First-principles data

- B₅N₃As₂ in R3m, neutral boron-on-arsenic antisite (site 2 of 2), 40-atom cell, from the pure elements: PBE (remark: doubtful: it includes the strain energy of another functional's geometry) formation energy E_f -3.1 eV